PET-OMAD-S (machine-learned potential) run on In4AlGaAs6 [No. 21] finished: formation energy per atom = -0.2 eV per atom
SevenNet-0 (machine-learned potential) run on Sr-åkermanite (Sr2MgSi2O7) [No. 113] finished: formation energy per atom = -3.0 eV per atom [observed: formation enthalpy -921.74 kcal/mol (298 K)]
DFT (PBEsol) run on CuAlSb2P2 [No. 5] finished: formation energy per atom = 0.0 eV per atom
DFT (PBE) run on ordered Mg0.5Zn2.5PbTe4 [No. 156] finished: formation energy per atom = -0.4 eV per atom
DFT (PBEsol) run on ordered HgS0.6Se0.4 [No. 160] finished: formation energy per atom = -0.2 eV per atom
DFT (PBEsol) run on In4AlP4As [Imm2] (remark: doubtful: it includes the strain energy of another functional's geometry) finished: formation energy per atom = -0.3 eV per atom
MACE-MPA-0 (machine-learned potential) run on CuS [No. 131] finished: formation energy per atom = -0.1 eV per atom [observed: CuS (covellite, P63/mmc): formation enthalpy -53.1 kJ/mol (298.15 K)]
PBE+D3(BJ) run on WSn3S8 [Imm2] finished: formation energy per atom = -0.3 eV per atom
PET-MAD-S 1.6 (machine-learned potential) run on Cd3SeTe2 [No. 44] finished: formation energy per atom = -0.6 eV per atom
optB86b-vdW run on PbO [Pmn21] finished: formation energy per atom = -1.2 eV per atom [observed: PbO (litharge, P4/nmm): formation enthalpy -217.3 kJ/mol (298 K)]
r2SCAN meta-GGA run on In6P5As [No. 156] (remark: doubtful: it includes the strain energy of another functional's geometry) finished: formation energy per atom = -0.4 eV per atom
MACE-MPA-0 (machine-learned potential) run on Ca2CdZn2O5 [No. 160] finished: formation energy per atom = -2.0 eV per atom
WC run on WRuN2 [No. 194] (remark: doubtful: it includes the strain energy of another functional's geometry) finished: formation energy per atom = 0.0 eV per atom
DFT (PBE) run on InGa2As3 [No. 156] (remark: doubtful: it includes the strain energy of another functional's geometry) finished: formation energy per atom = -0.3 eV per atom
BLYP run on BaYMn2O5 [No. 123] (remark: not the ground state; doubtful: it includes the strain energy of another functional's geometry) finished: formation energy per atom = -2.7 eV per atom
rSCAN run on HgBr [I4/mmm] (remark: doubtful: it includes the strain energy of another functional's geometry) finished: formation energy per atom = -0.6 eV per atom [observed: formation enthalpy -206.9 kJ/mol for Hg2Br2 (298 K)]
PBE+D3(BJ) run on SbTaAs2F2 [No. 187] finished: formation energy per atom = -0.8 eV per atom
SCAN run on ordered In0.75Ga0.25P0.25As0.75 [No. 6] finished: formation energy per atom = -0.3 eV per atom
DFT-LDA run on Mg3SiGe2N6 [No. 157], P31m configuration, 33% heteroatomic pairs (remark: doubtful: it includes the strain energy of another functional's geometry) finished: formation energy per atom = -0.8 eV per atom
MACE-MPA-0 (machine-learned potential) run on BaSr2Sn3O9 [No. 164] finished: formation energy per atom = -2.3 eV per atom
DFT (PBEsol) run on ordered Cd0.2Zn0.8Se [No. 119] finished: formation energy per atom = -0.6 eV per atom
DFT-LDA run on HfTi2VN4 [No. 10] (remark: doubtful: it includes the strain energy of another functional's geometry) finished: formation energy per atom = -1.9 eV per atom
PET-OMat-S (machine-learned potential) run on LaZrGa2Pb2 [No. 38] finished: formation energy per atom = -0.3 eV per atom
r²SCAN+rVV10 run on ordered Ge0.5Sn0.5V2C2 [No. 156] (remark: doubtful: it includes the strain energy of another functional's geometry) finished: formation energy per atom = 0.2 eV per atom